Computed values

Formula, Space group, Method, "E_rel (α-NaFeO2 type, RPA) [meV/atom]", Absolute RPA energy difference from the α-NaFeO2-type structure [meV/atom]
Zn2OSe, I-42d, the RPA on a second structure type (on r2SCAN's orbitals), 377, 377
chalcopyrite CuGaTe2, I-42d, the RPA on a second structure type (on r2SCAN's orbitals), 266, 266
Ga2GeSe, I-42d, the RPA on a second structure type (on r2SCAN's orbitals), 298, 298
chalcopyrite ZnSiP2, I-42d, the RPA on a second structure type (on r2SCAN's orbitals), 428, 428
chalcopyrite silver indium diselenide, I-42d, the RPA on a second structure type (on r2SCAN's orbitals), 56, 56
Ga2GeS, I-42d, the RPA on a second structure type (on r2SCAN's orbitals), 303, 303
chalcopyrite cadmium silicon phosphide, -, the RPA on a second structure type (on r2SCAN's orbitals), 317, 317
Sn2InSb, I-42d, the RPA on a second structure type (on r2SCAN's orbitals), 22, 22